{"compound": "second intermediate in the aqueous cleavage of the Ge-Ge bond of Ge(GeH3)(OH)2-GeH3 (a cluster model of germanium) by HF with HCl", "system": "3 further explicit waters, etchant at 1 mol/L, its parts already together, associative path; at this point: with the bond broken and a new group on the center", "method": "B3LYP-D4/C-PCM", "distance between the central Ge and the leaving Ge [Å]": 4.123, "Ge-F bond length (entering group) [Å]": 1.782, "angle of the new bond relative to the bond to the leaving group [°]": 159}
{"compound": "SrHfO3 perovskite containing 1 strontium vacancy and 1 oxygen vacancy per 8 formula units", "system": "lowest arrangement found, stress-free, space group Pm, pseudocubic axes a ≤ b ≤ c", "method": "PBEsol on r2SCAN+rVV10 geometries", "remark": "not checked against measurements", "site-averaged aa component of the O Born effective charge tensor [e]": -2.72, "average Born dynamical charge of O along b [e]": -2.74, "Born effective charge along c averaged over all O ions [e]": -2.56}
{"compound": "the gas-phase reaction Mo(OEt)6 → MoH(OEt)5 + MeCHO", "method": "ωB97M(2)//PBE0-D3(BJ)", "remark": "not checked against measurements", "ΔH‡ (298 K), one step [kJ mol⁻¹]": 186.4}
{"compound": "amorphous InGaZnO4 (cooled at 270 K/ps)", "system": "Ga atom (bonded to 4 O and 1 H; to 4 O without the defect; 1.57 Å from the defect) at an O vacancy holding one H (charge -1; as H on metal; the missing O was bonded to 2 In and 1 Ga; nearest metals Ga at 1.6 Å, In at 2.1 Å, In at 2.7 Å, Ga at 3.5 Å and Ga at 3.6 Å)", "method": "LAK on r2SCAN geometries", "remark": "such values missed their lab check; a learned potential made the glass; it may ionize in a larger cell; metals trap two of the electrons, and in HSE06 such forms are almost never as stable as charge +1", "⁷¹Ga quadrupolar coupling constant C_Q [MHz]": 26.2}
{"compound": "one chlorine atom incorporated on the cobalt sublattice of CoSi2 at 3.8 Å below the silicon-terminated (111) face", "method": "r2SCAN+rVV10 on rescaled rev-vdW-DF2 geometries", "remark": "the same calculation in rev-vdW-DF2 missed its lab check on pure metals; the thin clean slab is slightly more stable with its upper planes slid", "substitutional defect formation energy E_f (Cl source: gaseous HCl − ½ H2, Co sink: ferromagnetic solid Co) [eV]": 3.81}
{"compound": "amorphous In2O3", "system": "In atom (bonded to 6 O; 3.60 Å from the defect) at an O vacancy (charge +2; the missing O was bonded to 3 In; nearest metals In at 2.2 Å, In at 2.4 Å, In at 2.6 Å, In at 3.2 Å and In at 3.6 Å)", "method": "DFT (r2SCAN)", "remark": "not checked against measurements; a learned potential made the glass; without the cell's charged background, about 0.2 eV higher per unit of positive charge; with the core hole its sign may differ", "In 1s BE shift (initial state only) vs. mean In BE of the defect-free film [eV]": 0.00, "initial-state chemical shift of the In 1s XPS binding energy from the same atom's defect-free value [eV]": 0.12}
{"compound": "H–N bond cleavage in adsorbed NH, leaving H* and N*, on Ti5Si3(0001) with mixed Si/Ti termination", "method": "rev-vdW-DF2", "remark": "not checked against measurements; the program warned about an electronic state", "energy change of the surface reaction, each species adsorbed on its own [eV]": -1.24}
{"compound": "the gas-phase reaction [SrF2]2 → 2 SrF2", "method": "a collision-limit estimate on ωB97M(2)//PBE0-D3(BJ)", "remark": "not checked against measurements", "maximum possible log10 k∞ at 200 °C, k∞ in s⁻¹": -12.3, "maximum possible log10 k∞ at 300 °C, k∞ in s⁻¹": -6.9, "maximum possible log10 k∞ at 400 °C, k∞ in s⁻¹": -3.2}
{"compound": "Pca2₁ ZrO2", "system": "(111) film at -3% biaxial strain, uniform polarization reversal with the polar and spacer layers swapping roles", "method": "r2SCAN+rVV10", "remark": "this method missed its lab check; the path passes a structure below both polar states; real films switch at far lower fields", "forward-switching intrinsic E_c, from the steepest gradient of the energy–polarization path [MV/cm]": 9.6, "intrinsic E_c from the steepest slope of the path (backward) [MV/cm]": 9.6}
{"compound": "InP", "space_group": "F-43m", "system": "under a constant hydrostatic pressure of 8 GPa, in shear on (111) along [11-2], other stresses relaxed, stress and strain counted from the hydrostatic state", "method": "DFT-PBEsol", "shear stress based on instantaneous area at a shear strain γ of 1.4% [GPa]": 0.32, "shear stress based on instantaneous area at a shear strain γ of 3.5% [GPa]": 0.73, "shear stress based on instantaneous area at a shear strain γ of 7% [GPa]": 1.34, "shear stress based on instantaneous area at a shear strain γ of 10.5% [GPa]": 1.81, "shear stress based on instantaneous area at a shear strain γ of 14% [GPa]": 2.17, "shear stress based on instantaneous area at a shear strain γ of 17.5% [GPa]": 2.41}
{"compound": "the gas-phase reaction SnMe3(NHEt) → SnMe3(NH2) + C2H4", "method": "PBE0-D3(BJ)", "absolute value of the TS imaginary frequency [cm^-1]": 1180, "r‡(C···H), breaking [Å]": 1.688, "r‡(N···C), breaking [Å]": 1.549, "d_TS(N-H), forming bond [Å]": 1.159}
{"compound": "loss of H⁺ and H2O from [Pb(H2O)6]²⁺ to give [Pb(OH)(H2O)4]⁺ in aqueous solution", "method": "r2SCAN-D4/SMD//B3LYP-D4 with 12 explicit outer waters", "remark": "the same calculation in ωB97M-V/SMD missed its lab check; the method's mean absolute error on like measurements is 2.6 log units", "ionisation constant pKa at 25 °C": 3.7}
{"compound": "cubic molybdenum", "space_group": "No. 229", "system": "manganese as a solute on the (110) face, unreconstructed, with the step along [1-11], on the vicinal (5 4 -1) surface with terraces 11.5 Å wide, one Mn per 8.1 Å of step, with Mn in place of a top-layer Mo atom at the step's foot", "method": "DFT-PBEsol", "magnetic moment on the Mn atom [μ_B]": 2.0}
{"compound": "bare rutile SnO2(110)", "system": "ordered monolayer of the thiol C18H38S (R-SH → RS* + H*, R = octadecyl, H* on a surface anion), 4.66 molecules per nm², 2 per cell", "method": "optB88-vdW on rev-vdW-DF2 geometries", "remark": "not checked against measurements; sensitive to the slab's thickness; the slab's gap closes, so charge may pass between its sides", "average reaction energy per adsorbate (uncoated surface and gas as reference, negative = favourable) [eV]": -3.35}
{"compound": "SiMe3(OH) adsorbed on bare Si(100), with buckled dimers (p(2×2))", "system": "coverage 0.85 per nm², intact", "method": "RPBE-D3//r2SCAN+rVV10", "remark": "the same calculation in r2SCAN+rVV10 missed its lab check; at best metastable, as a reacted form is lower in r2SCAN+rVV10", "adsorption energy, negative when adsorption is favourable [eV]": -1.07}
{"compound": "gas-phase dissociative electron attachment e⁻ + nBu → C2H5⁻ + C2H4", "system": "parent molecule: butyl radical", "method": "PBE0-D3(BJ)//ωB97X-D3(BJ)", "remark": "not checked against measurements", "0 K thermochemical limit for the reaction [eV]": 1.47}
{"compound": "4H-silicon carbide", "system": "platinum at the silicon position (Pt_Si), on the hexagonal site of Si, net spin 0 μB at charge +2 and 1 μB at charge +1", "method": "DD-r2SCAN", "trap level E_t − E_v (+/2+) [eV]": 0.69, "trap depth E_c − E_t (+/2+) [eV]": 2.81}
{"compound": "amorphous Al2O3 surface with an OH density of 7.2 nm⁻²", "system": "reaction O-H* + WCl5 → O-WCl4* + HCl at a full inhibitor layer of acetic acid (bound by AcOH + OH* → C2H3O2* + H2O; 5.4 per nm²), 1.11 nm² cell", "method": "HSE06-D3(BJ)//r2SCAN+rVV10", "remark": "not checked against measurements; a surface atom is drawn up, over an unknown barrier; one patch of a glass that a learned potential made; other bonds change too; the reference layer relaxed to a lower form; the slab has a lower form", "ΔE_r for non-interacting reactants going to non-interacting products [eV]": 0.66}
{"compound": "Ge4Se3S", "space_group": "P-1", "system": "F on Se's site, an ordered alloy, on the 2i site with 3 Ge neighbours at a mean 2.57 Å", "method": "hybrid DFT (HSE06)", "nearest-neighbour distance d_NN of F (neighbour: Ge), charge +1 [Å]": 1.83, "F displacement from the ideal lattice site, charge state +1 [Å]": 0.62, "nearest-neighbour distance d_NN of F (neighbour: Ge), charge -1 [Å]": 1.82, "F displacement from the ideal lattice site, charge state -1 [Å]": 1.04}
{"compound": "gas-phase dissociation Si(OtBu) → Si + OtBu", "method": "ωB97M-V//ωB97X-D3(BJ)", "remark": "not checked against measurements", "bond cleavage energy at 0 K [eV]": 4.62}
{"compound": "β-silicon nitride", "system": "osmium at the silicon position (Os_Si), net spin 1 μB at charge -1 and 0 μB at charge -2, in a metastable form at charge -2", "method": "HISS", "remark": "one charge is never the lowest (negative U); a lower electronic state was found; this method missed its lab check", "trap level E_t − E_v (2-/-) [eV]": 5.25, "trap depth E_c − E_t (2-/-) [eV]": 1.37}
{"compound": "gaseous AlF2(CH3)", "method": "r2SCAN+rVV10", "ΔE_dim per dimer, negative when the dimer is bound [eV]": -2.16}
{"compound": "Si-O scission by HF with H3PO4 (aqueous, SiO2 modeled as the cluster Si(OSiH3)(OH)2-OSiH3)", "system": "3 further explicit waters, etchant at 1 mol/L, its parts already together, associative path", "method": "r2SCAN-D4/SMD//B3LYP-D4", "remark": "this method missed its lab check; in ωB97M-V/SMD it lies below a neighboring minimum, so is no barrier from that side", "TS2 free energy referenced to the free reactants (H-transfer step, T = 25 °C) [kJ mol⁻¹]": 31.4}
{"compound": "amorphous In-Ga-Zn oxide (In:Ga:Zn = 3:1:2)", "system": "In atom (bonded to 5 O and 1 H; to 6 O without the defect; 2.04 Å from the defect) at an O vacancy holding two H (charge 0; as two H on metals; the missing O was bonded to 2 In, 1 Ga and 1 Zn; nearest metals In at 2.1 Å, In at 2.1 Å, Ga at 2.3 Å, Zn at 2.8 Å and Ga at 3.3 Å)", "method": "HSE06 on r2SCAN geometries", "remark": "such values missed their lab check, which had only other elements; a learned potential made the glass; includes a lasting rearrangement of the glass; the sign means little, as η is near 1", "indium-115 quadrupolar coupling C_Q [MHz]": 173}
{"compound": "gas-phase dissociation HtBu-amd → (CH3)3CNHC(CH2)NC(CH3)3 + H", "system": "parent molecule: N,N'-di-tert-butylacetamidine", "method": "ωB97M-V//ωB97X-D3(BJ)", "remark": "not checked against measurements", "bond cleavage energy at 0 K [eV]": 4.09}
{"compound": "CF2C(O)CC(CF3)O on Ir(211)", "method": "rev-vdW-DF2", "net Bader charge of the adsorbate [e]": -0.82, "adsorbate-induced work function change, one adsorbate per 1.82 nm² [eV]": 0.48, "upper end of the adsorbate's harmonic vibrational spectrum [cm^-1]": 1641}
{"compound": "Hf0.5Zr0.5O2:Te (12.5 cat%) in the monoclinic P21/c phase", "system": "stress-free, one quasi-random Hf14Zr14Te4O64 cell", "method": "DFT (LDA)", "remark": "not checked against measurements", "ε_∞ (mean)": 5.45}
{"compound": "amorphous WO3 with 4.1 OH/nm² (model of the native oxide on W)", "system": "reaction AcOH → OAc* + H* (by O-H scission; AcOH = acetic acid), 1.46 nm² cell", "method": "r2SCAN+rVV10", "remark": "not checked against measurements; one patch of a glass that a learned potential made", "ΔE_r for forming the adsorbed products from the non-interacting reactants [eV]": -0.91}
{"compound": "amorphous In-Ga-Zn oxide (In:Ga:Zn = 5:1:3)", "system": "In atom (neighbours O at 2.03, 2.12, 2.20, 2.22 and 2.25 Å; nearest metal Zn at 3.14 Å; 2.03 Å from the defect) at an O vacancy holding one H (charge 0; as H on metal; the missing O was bonded to 2 In, 1 Ga and 1 Zn; nearest metals In at 2.0 Å, In at 2.0 Å, In at 2.6 Å, In at 3.3 Å and Ga at 3.5 Å)", "method": "DFT (r2SCAN)", "remark": "a learned potential made the glass; the structure isn't a minimum in HSE06; it may ionize in a larger cell; this form is never the stable one in HSE06", "atomic s spin population ρ_s in the PAW sphere [electrons]": 0.031, "n_p↑ − n_p↓ within the atomic PAW sphere [electrons]": 0.025, "d-projected spin population within the atomic PAW sphere [electrons]": 0.009}
{"compound": "gas-phase dissociative ionization e⁻ + AlMe2(AsH3) → AlMe(AsH3) + CH3⁺ + 2 e⁻", "method": "ωB97M-V//ωB97X-D3(BJ)", "remark": "not checked against measurements", "0 K thermochemical limit for the reaction [eV]": 11.66}
{"compound": "a-In–Ga–Zn–O with cation ratio In:Ga:Zn = 4:2:3", "system": "O atom (bonded to 3 In and 1 Zn; 3.55 Å from the defect) at interstitial H (charge -1; as a hydroxyl; nearest metals In at 2.4 Å, In at 2.5 Å, Ga at 2.9 Å, Ga at 2.9 Å and In at 3.1 Å)", "method": "DFT (r2SCAN)", "remark": "such values missed their lab check; a learned potential made the glass; it may ionize in a larger cell; metals trap two of the electrons, and in HSE06 such forms are almost never as stable as charge +1; includes a lasting rearrangement of the glass", "¹⁷O QCC (C_Q) [MHz]": -2.60, "electric field gradient asymmetry parameter": 0.24}
{"compound": "perovskite compound CaTiO3", "system": "(001) film at -1% biaxial strain, space group Pm", "method": "r2SCAN+rVV10", "remark": "not checked against measurements", "effective number of nearest neighbors around Ti": 6, "largest deviation of Ti from its ideal lattice site [Å]": 0.05, "largest deviation of O from its ideal lattice site [Å]": 0.46}